Calculated properties

## NaZr3N4 [Cmmm], (021) surface
r2SCAN results
remark: on (021), N next to Zr, H to N
energy of NH3's fragments side by side in r2SCAN: -0.60 eV

## Ba$_{2}$Zn$_{6}$Ge$_{3}$ (barium zinc germanide) [P$\bar{6}$2m], (10$\bar{1}$0) surface
r2SCAN results
remark: on (10−10), N next to Ba, H to Ge
energy of NH3's fragments side by side in r2SCAN: -0.41 eV

## Rb$_{2}$MnTe$_{2}$ (rubidium manganese telluride) [Ibam], (010) surface
r2SCAN results
remark: on (010), N next to Rb, H to Te
energy of NH3's fragments side by side in r2SCAN: 2.25 eV

## hexagonal LuSi$_{2}$, (10$\bar{1}$1) surface
r2SCAN results
remark: on (10−11), N next to Lu and Si, H to Si
energy of NH3's fragments side by side in r2SCAN: -0.45 eV

## antiperovskite AlGd$_{3}$C, (100) surface
r2SCAN results
remark: on the Gd2C side of (100), N next to Gd, H to C
energy of NH3's fragments side by side in r2SCAN: -1.72 eV

## Mg2MnGa3 [Cmcm], (110) surface
r2SCAN results
remark: on (110), next to Mg and Mn
energy of NH3's fragments side by side in r2SCAN: -0.45 eV

## intermetallic HfZrAu$_{2}$Ga$_{2}$ [P$\bar{6}$m2], (0001) surface
r2SCAN results
remark: on the Hf side of (0001), next to Hf
energy of NH3's fragments side by side in r2SCAN: -2.37 eV

## Hf$_{2}$ZrC$_{2}$ (hafnium zirconium carbide) [C2/m], (10$\bar{1}$) surface
r2SCAN results
remark: on (10−1), N next to Hf and Zr, H to C
energy of NH3's fragments side by side in r2SCAN: -1.39 eV